Calculated properties

trigonal BaPtTeS6 (P-31m, no. 162) was studied in WC, where its calculated band gap equals 0.00 eV.

Within HSE06 hybrid DFT, orthorhombic Nb2Co2Al (Immm, no. 71) is found to have a calculated band gap of 0.00 eV.

Within HSE06 hybrid DFT, orthorhombic indium(I) selenide (Pnnm, no. 58) (at 8 GPa) is found to have a calculated band gap of 0.00 eV.

Within HSE06 hybrid DFT, monoclinic HfSnPt2S8 (C2/c, no. 15) is found to have a calculated band gap of 1.75 eV.

Cu2CoTiSe4 (I-42m) was studied in DFT (PBEsol), where its calculated band gap equals 0.00 eV.

Within PBEsol+D3(BJ), β-acetonitrile (C2H3N) (Cmc2_1, no. 36) (at 2 GPa) is found to have a calculated band gap of 6.07 eV.

orthorhombic CaFeRhP2 (F222, no. 22) (F222 order) was studied in r2SCAN meta-GGA, where its calculated band gap equals 0.00 eV.

Within evGW0@r2SCAN, monoclinic Co4AsP3S4 (Cm, no. 8) (remark: doubtful) is found to have a calculated band gap of 1.19 eV.

Within HSE06 hybrid DFT, tetragonal BaCdPt (P4/nmm, no. 129) (+2.4% biaxial strain in the (001) plane) is found to have a calculated band gap of 0.00 eV.

Within r2SCAN meta-GGA, orthorhombic GdFeGe2 (Cmcm, no. 63) (remark: doubtful: it relaxed to a cell whose proportions differ from the given one's by over 8%) is found to have a calculated band gap of 0.00 eV.

Within optPBE-vdW, tetragonal Mn5Fe4Rh (P4/mmm, no. 123) is found to have a calculated band gap of 0.00 eV.

Within DFT (PBEsol), InRuO3 (Pnma) (on the lattice of YRuO3) is found to have a calculated band gap of 0.00 eV.

tetragonal Sc2MnAgC (P4/mmm, no. 123) was studied in DFT-LDA (remark: not the ground state), where its calculated band gap equals 0.00 eV.

Within DD-RSH-CAM, triclinic C6H16Cu2N2O12 (P-1, no. 2) is found to have a calculated band gap of 1.49 eV.

rhombohedral ordered Cd0.2Hg0.4Zn0.4S (R3m, no. 160) was studied in HLE16, where its calculated band gap equals 1.69 eV.

Mo2CrPtN (P4/mmm) was studied in TPSS, where its calculated band gap equals 0.00 eV.